Computed values

We ran r2SCAN+rVV10 and r2SCAN on GaLaSe2 in Pm, No. 6 and found that its elastic modulus c44 is 42.9 GPa, its elastic modulus c55 is 36.7 GPa, its elastic modulus c66 is 54.0 GPa, its elastic modulus c15 is -5.1 GPa, its elastic modulus c25 is -1.8 GPa and its elastic modulus c35 is -6.6 GPa.
When SnMnLi2S4 in Pc, No. 7 is calculated with r2SCAN and HSE06, the elastic modulus c44 is 16.9 GPa, the elastic modulus c55 is 15.9 GPa, the elastic modulus c66 is 14.2 GPa, the elastic modulus c15 is 0.2 GPa, the elastic modulus c25 is 0.1 GPa and the elastic modulus c35 is 0.3 GPa.
We ran r2SCAN on CaMg3Si4O12 in C2 and found that its elastic modulus c11 is 202 GPa, its elastic modulus c12 is 67.1 GPa, its elastic modulus c13 is 52.5 GPa, its elastic modulus c22 is 161 GPa, its elastic modulus c23 is 63.8 GPa and its elastic modulus c33 is 289 GPa.
When AlPO4 in C2 is calculated with r2SCAN, the elastic modulus c46 is 0.8 GPa.
We ran r2SCAN and HSE06 on Gd3Lu13O24 in C2 and found that its elastic modulus c44 is 80.4 GPa, its elastic modulus c55 is 60.2 GPa, its elastic modulus c66 is 76.8 GPa, its elastic modulus c15 is 0.7 GPa, its elastic modulus c25 is 0.2 GPa and its elastic modulus c35 is 0.5 GPa.
We ran r2SCAN on wurtz-stannite ZnAg2SiS4 and found that its elastic modulus c44 is 15.4 GPa, its elastic modulus c55 is 18.5 GPa and its elastic modulus c66 is 15.9 GPa.
When Ru2AsP3 in Pm is calculated with r2SCAN, the elastic modulus c11 is 389 GPa, the elastic modulus c12 is 124 GPa, the elastic modulus c13 is 115 GPa, the elastic modulus c22 is 311 GPa, the elastic modulus c23 is 44.6 GPa and the elastic modulus c33 is 470 GPa.
We ran r2SCAN on Zn4SiS6 in Cc, No. 9 and found that its elastic modulus c44 is 33.8 GPa, its elastic modulus c55 is 33.7 GPa, its elastic modulus c66 is 35.1 GPa, its elastic modulus c15 is 1.4 GPa, its elastic modulus c25 is -3.0 GPa and its elastic modulus c35 is 4.5 GPa.